Simulation summary

With PBEsol, we obtain for AgH2OCl [Pmma, No. 51] (biaxially strained by -2% in the (001) plane) (remark: doubtful) a hole mass (harmonic mean over directions) of 1.021 m_e.
Calculations on NaO [P6_3/mmc, No. 194] with PBEsol+D3(BJ) (remark: doubtful) yield a hole mass (harmonic mean over directions) of 1.954 m_e.
Calculations on Cs2SiAsP [Ima2, No. 46] with mTASK yield a hole mass (harmonic mean over directions) of 0.981 m_e.
With AM05, we obtain for ordered Sr0.5Ca0.5O2 [C2, No. 5] a hole mass (harmonic mean over directions) of 1.477 m_e, a shear modulus (Hill average) of 40.83 GPa, a Young's modulus (Hill average) of 105.6 GPa, a Poisson's ratio (Hill average) of 0.293 and a longitudinal speed of sound in a polycrystal of 6.034 km/s.
With PBEsol, we obtain for Li5PTe [P4/mmm] (on the lattice of Li5PSe) a hole mass (harmonic mean over directions) of 0.426 m_e, a shear modulus (Hill average) of 37.29 GPa, a Young's modulus (Hill average) of 91.19 GPa, an elastic constant C11 of 122.2 GPa and an elastic constant C12 of -0.89 GPa.
With r²SCAN+rVV10, we obtain for MgGe2I6 [C2/m, No. 12] (remark: doubtful) a hole mass (harmonic mean over directions) of 0.901 m_e.
Calculations on HfPt2Se6 [C2/m, No. 12] with r²SCAN+D3(BJ) yield a hole mass (harmonic mean over directions) of 0.648 m_e.
With TASK, we obtain for YAgSe2 [R-3m, No. 166] (remark: doubtful) a hole mass (harmonic mean over directions) of 0.357 m_e.
Calculations on Na3AlF6 [I4/mmm, No. 139] with rSCAN (remark: doubtful) yield a hole mass (harmonic mean over directions) of 5.550 m_e.
Calculations on HgPb4SSe4 [I4/m, No. 87] with HLE17 yield a hole mass (harmonic mean over directions) of 0.318 m_e.
Calculations on C7H9NO2S [P1, No. 1] with rVV10 (remark: doubtful: the cell isn't fully relaxed) yield a hole mass (harmonic mean over directions) of 3.309 m_e.
Calculations on β-NaFeO2-type ZnGeN2 (uniaxial [001] strain of +1%) with PBEsol yield a hole mass (harmonic mean over directions) of 0.490 m_e, an energy relative to the unstrained cell of 1.122 meV/atom and a uniaxial stress, positive in tension of 3.315 GPa.
With r2SCAN, we obtain for KTaO3 [Pm-3m, No. 221] ((110)-plane biaxial strain: +2%, cell clamped out of plane) (remark: doubtful) a hole mass (harmonic mean over directions) of 1.520 m_e.
Calculations on C2H4O2SSe [Pc] (-3% uniaxial strain along [010]) with r²SCAN+D3(BJ) (remark: doubtful) yield a hole mass (harmonic mean over directions) of 1.596 m_e.
Calculations on K2LiAs [Cmcm, No. 63] with PBEsol yield a hole mass (harmonic mean over directions) of 2.109 m_e, a shear modulus (Hill average) of 9.76 GPa, a Young's modulus (Hill average) of 24.74 GPa, a Poisson's ratio (Hill average) of 0.268 and a longitudinal speed of sound in a polycrystal of 3.712 km/s.
With LDA, we obtain for Li2HgGeS2Se2 [Fmm2] (remark: doubtful) a hole mass (harmonic mean over directions) of 0.444 m_e.
With rVV10, we obtain for C5H10N2Se2 [C2/c, No. 15] a hole mass (harmonic mean over directions) of 2.218 m_e, a shear modulus (Hill average) of 5.31 GPa, a Young's modulus (Hill average) of 14.22 GPa and a Poisson's ratio (Hill average) of 0.339.
Calculations on RbInBiH [P3m1, No. 156] with TASK yield a hole mass (harmonic mean over directions) of 0.120 m_e.
With r2SCAN, we obtain for Cu2LaYS4 [I-4m2, No. 119] (remark: doubtful) a hole mass (harmonic mean over directions) of 0.829 m_e.
With r2SCAN, we obtain for scheelite LuNbO4 [I41/a] (+0.8% biaxial strain in the (001) plane) a hole mass (harmonic mean over directions) of 2.088 m_e, an energy relative to the unstrained cell of 1.349 meV/atom and a mean in-plane stress, positive in tension of 2.890 GPa.
Calculations on Na2AgBiS4 [P-42c] (P-4 order with 67% unlike pairs) with AM05 (remark: doubtful: the gap is so narrow that the bands may be inverted) yield a hole mass (harmonic mean over directions) of 1.789 m_e.
Calculations on β-Ge3N4 [P6_3/m, No. 176] (biaxially strained by +2% in the (11-20) plane) with PBEsol yield a hole mass (harmonic mean over directions) of 1.539 m_e, an energy relative to the unstrained cell of 10.01 meV/atom and a mean in-plane stress, positive in tension of 6.498 GPa.
With MVS, we obtain for N [P42/mnm] (at 2 GPa) a hole mass (harmonic mean over directions) of 4.176 m_e.
Calculations on Sr3Ga3Ge2TaO14 [P321, No. 150] (biaxially strained by +3% in the (0001) plane) with HSE06 (remark: doubtful) yield a hole mass (harmonic mean over directions) of 2.956 m_e.
Calculations on Ca3SO6 [R-3] with HSE06 (remark: doubtful) yield a hole mass (harmonic mean over directions) of 2.368 m_e.
Calculations on CsPbH [P2_1/m, No. 11] with PBEsol (remark: doubtful: the gap is so narrow that the bands may be inverted) yield a hole mass (harmonic mean over directions) of 1.402 m_e.
With HSE06+D3, we obtain for C6H6AlIO2 [P-1, No. 2] (0.5 GPa) (remark: doubtful) a hole mass (harmonic mean over directions) of 3.074 m_e.
Calculations on orthorhombic Ba2In2O5 ((001)-plane biaxial strain: +1%, cell clamped out of plane) with PBEsol (remark: doubtful) yield a hole mass (harmonic mean over directions) of 0.722 m_e.
Calculations on RbCuMgS2 [Cmme, No. 67] with PBEsol (remark: doubtful) yield a hole mass (harmonic mean over directions) of 0.910 m_e.
Calculations on Nb9AsO25 [P4/n, No. 85] with r²SCAN+rVV10 yield a hole mass (harmonic mean over directions) of 3.978 m_e.
With r²SCAN+D4, we obtain for BiSCl [Pnma, No. 62] (constrained to the BiSBr lattice) a hole mass (harmonic mean over directions) of 1.004 m_e.
Calculations on Cs3Tl2GaO6 [C2/m, No. 12] (biaxially strained by -0.75% in the (010) plane) with PBEsol yield a hole mass (harmonic mean over directions) of 1.398 m_e.